Simulation summary

compound & space group & system & functional & remark & formation energy [eV] \\
\hline
tetragonal In₂CdSiAs₄ & No. 121 & neutral In_Si defect, 32-atom supercell, elemental reference states & SG4 & doubtful: it includes the strain energy of another functional's geometry & 0.60 \\
hexagonal Cu₃Pd₂Ba & No. 191 & neutral Baᵢ defect, 36-atom supercell, elemental reference states & DFT (PBEsol) & - & 1.67 \\
rhombohedral ordered Ga₀.₁₂₅Al₀.₈₇₅As₀.₅Sb₀.₅ & No. 160 & neutral V_Sb defect (site 2 of 4), 48-atom supercell, elemental reference states & r2SCAN meta-GGA & doubtful: it includes the strain energy of another functional's geometry & 3.24 \\
tetragonal Ga₃ZnAu₄Y₂ & No. 115 & neutral V_Au defect (site 3 of 3), 30-atom supercell, elemental reference states & r2SCAN meta-GGA & - & 1.48 \\
tetragonal Cu₉Pd₂Pt & No. 123 & neutral V_Cu defect (site 4 of 4), 48-atom supercell, elemental reference states & HSE06 hybrid DFT & doubtful: it includes the strain energy of another functional's geometry & 1.27 \\
In5GaP2Sb4 & Pmm2 & neutral Ga-on-P antisite (next to 2 Ga and 2 In), 24-atom cell, from the pure elements & r²SCAN+D3(BJ) & - & 1.28 \\
monoclinic Cd₃PbS₄ & No. 6 & neutral Cd_Pb defect, 32-atom supercell, elemental reference states & DFT-LDA & doubtful: it includes the strain energy of another functional's geometry & -0.44 \\
ScCoP & Pnma & neutral Sc vacancy, 24-atom cell, from the pure elements & r2SCAN meta-GGA & - & 3.44 \\
cubic InZnCoZr & No. 216 & neutral V_In defect, 32-atom supercell, elemental reference states & HSE06 hybrid DFT & doubtful: it includes the strain energy of another functional's geometry & 1.23 \\
cubic WFr₂F₆ & No. 225 & neutral V_Fr defect, 36-atom supercell, elemental reference states & r2SCAN meta-GGA & - & 1.86 \\
tetragonal AgMnSc₂C & No. 123 & neutral V_Ag defect, 30-atom supercell, elemental reference states & WC & not the ground state; doubtful: it includes the strain energy of another functional's geometry & 2.05 \\
Al2BAs3 & I-4m2 & neutral B vacancy, 30-atom cell, from the pure elements & LAK & doubtful: it includes the strain energy of another functional's geometry & 1.74 \\
trigonal Ga₃N₂P & No. 156 & neutral V_Ga defect (next to 3 N), 24-atom supercell, elemental reference states & PET-OMAD-S (machine-learned potential) & - & 4.63 \\
monoclinic IrFr₄O₄ & No. 12 & neutral V_O defect, 36-atom supercell, elemental reference states & HSE06 hybrid DFT & not the ground state & 3.33 \\
rhombohedral TaSiC₂ & No. 160 & neutral V_C defect (site 3 of 8), 48-atom supercell, elemental reference states & HSE06 hybrid DFT & doubtful: it includes the strain energy of another functional's geometry & 2.45 \\
Ag12Zn3Ga & P4/mmm & neutral Ag-on-Zn antisite (site 1 of 2), 32-atom cell, from the pure elements & r²SCAN+SOC & doubtful: it includes the strain energy of another functional's geometry & 0.00 \\
orthorhombic ordered In₁.₅Ga₀.₅NAs & No. 38 & neutral V_In defect (site 1 of 2), 32-atom supercell, elemental reference states & DFT-LDA & doubtful: it includes the strain energy of another functional's geometry & 2.81 \\
tetragonal AgAu₂Mg₂ & No. 127 & neutral Mg_Ag defect, 30-atom supercell, elemental reference states & DFT (PBEsol) & - & -0.77 \\
rhombohedral InZnAuBa & No. 160 & neutral Nᵢ defect, 32-atom supercell, elemental reference states & SevenNet-l3i5 (machine-learned potential) & - & 0.10 \\
monoclinic W₃TaS₃Se₅ & No. 6 & neutral V_S defect (site 1 of 3), 24-atom supercell, elemental reference states & rVV10 & - & 3.20 \\
orthorhombic Ga₄PdPt₃Ba₂ & No. 21 & neutral V_Ga defect (site 2 of 3), 30-atom supercell, elemental reference states & WC & doubtful: it includes the strain energy of another functional's geometry & 1.77 \\
AuGaTe2 & P1 & neutral Au-on-Ga antisite (next to 1 Au and 4 Te), 32-atom cell, from the pure elements & HSE06+D3(BJ) & doubtful: it includes the strain energy of another functional's geometry & 1.82 \\
tetragonal FeMo₃V₄ & No. 123 & neutral v_V defect (8-fold site), 32-atom supercell, elemental reference states & DFT (PBEsol) & - & 3.80 \\
rhombohedral Zn₇S₆Te & No. 160 & neutral V_S defect (site 6 of 6), 42-atom supercell, elemental reference states & BEEF-vdW & doubtful: it includes the strain energy of another functional's geometry & 3.09 \\